Computed values

1. monoclinic NaTlO (space group C2/m): r2SCAN mass density 6.91 g/cm3, cohesive energy (E_coh) 3.03 eV/atom
2. rhombohedral Bi2GeTe4 (space group R-3m): r2SCAN+rVV10 mass density 7.28 g/cm3, formation energy ΔEcp relative to the most competing phases 23 meV per atom, cohesive energy (E_coh) 2.91 eV/atom; vs measured: density 7.54 g/cm³ (hexagonal, experimental density)
3. forsterite (dimagnesium silicate): r2SCAN+rVV10 mass density 3.26 g/cm3, formation energy ΔEcp relative to the most competing phases -24 meV per atom, cohesive energy (E_coh) 5.96 eV/atom; vs measured: density 3.21 g/cm³ (olivine)
4. cubic Mg6TiO8 (space group Fm-3m): r2SCAN mass density 3.57 g/cm3, formation energy ΔEcp relative to the most competing phases 32 meV per atom, cohesive energy (E_coh) 5.54 eV/atom
5. delafossite silver aluminum oxide (space group R-3m): r2SCAN mass density 6.30 g/cm3, formation energy ΔEcp relative to the most competing phases -59 meV per atom, cohesive energy (E_coh) 5.21 eV/atom
6. MnAsO4 (space group P21/c): r2SCAN+U mass density 4.46 g/cm3, formation energy ΔEcp relative to the most competing phases -3 meV per atom
7. orthorhombic RbLi2Sb (space group Pmmn): r2SCAN+rVV10 mass density 3.16 g/cm3, formation energy ΔEcp relative to the most competing phases -21 meV per atom, cohesive energy (E_coh) 2.40 eV/atom
8. Cd3MnTe4 (space group Pmm2): r2SCAN+rVV10 mass density 5.57 g/cm3, formation energy ΔEcp relative to the most competing phases 9 meV per atom, cohesive energy (E_coh) 2.70 eV/atom